First-principles data

Compound & Symmetry & System & Method & Result \\
\hline
orthorhombic MnFeCo$_3$Ni$_3$ & Pmmm & substitutional Cr impurity at the Mn site, substitution level 1/4 & r2SCAN+rVV10 & density of states within about 0.4 eV of the Fermi level 0.820 states/eV per atom; spin polarisation near the Fermi level -41.07 %; net spin moment of the cell 53.44 μB; largest spin moment on one atom 3.532 μB \\
Mo2Zn9Al3 & P-3m1 & neutral Al-on-Mo antisite, 42-atom cell & SOGGA & density of states within about 0.4 eV of the Fermi level 0.261 states/eV per atom \\
rhombohedral ordered W$_{1.5}$Mo$_{1.5}$Al & R32 & - & rSCAN & density of states within about 0.4 eV of the Fermi level 0.387 states/eV per atom \\
Sc5Te8 & C2/m & Se substituting for Te (site 2 of 3), 1 in 16 & LAK & density of states within about 0.4 eV of the Fermi level 0.284 states/eV per atom \\
tetragonal Sr$_2$PtNSb & P4/mmm & neutral Sb monovacancy, 30 atoms/cell & HSE & density of states within about 0.4 eV of the Fermi level 0.207 states/eV per atom \\
CuAl2-type Ta2Ni & I4/mcm & Ge substituting for Ni, 12.5% Ge & TASK & density of states within about 0.4 eV of the Fermi level 0.748 states/eV per atom \\
hexagonal Ba$_2$Cu$_6$P$_3$ & P$\bar{6}$2m & substitutional Sr impurity at the Ba site, substitution level 1/6 & r²SCAN & density of states within about 0.4 eV of the Fermi level 0.223 states/eV per atom \\
Pt2PdAl & Fmmm & neutral Al-on-Pt antisite (12-fold site), 32-atom cell & HSE & density of states within about 0.4 eV of the Fermi level 0.345 states/eV per atom \\
orthorhombic MgPtPdAu & Pmmm & - & HSE & density of states within about 0.4 eV of the Fermi level 0.373 states/eV per atom \\
Ir3Ni & P4/mmm & Pd substituting for Ni, 1 in 8 & TM & density of states within about 0.4 eV of the Fermi level 1.129 states/eV per atom \\
orthorhombic ordered Ta$_{0.625}$Nb$_{0.375}$W & Cmm2 & - & r²SCAN & density of states within about 0.4 eV of the Fermi level 0.757 states/eV per atom \\
monoclinic Mg$_4$AuCu$_2$Al & C2/m & - & LDA & density of states within about 0.4 eV of the Fermi level 0.292 states/eV per atom \\